First-principles data

An O atom (neighbours Ga at 1.95 Å (which has 5 O), Zn at 1.98 Å (4 O), Zn at 2.10 Å (5 O), In at 2.37 Å (6 O)) in a-InGaZnO<sub>4</sub> (cooling rate 270 K/ps) (defect-free, quenched sample 4, 1 eV broadening, energy scale calibrated to ZnO's measured peak) was studied in LAK with a full core hole on r2SCAN geometries (remark: not checked against measurements; a learned potential made the glass), where its O K-edge XAS peak cross-section (1st of 3 peaks) equals 1.13 Mb, its O K-edge XAS peak cross-section (peak 2 of 3) equals 0.85 Mb and its photoabsorption cross-section σ at the 3rd of 3 O K-edge peaks equals 0.59 Mb.